Calculated properties

## C26H26S2 (P-1), at 2 GPa
r2SCAN+D3(BJ) results
remark: without LO-TO splitting
highest zone-center phonon frequency: 3230 cm-1

## CoCuIn (I4mm)
HISS results
remark: without LO-TO splitting
highest zone-center phonon frequency: 203 cm-1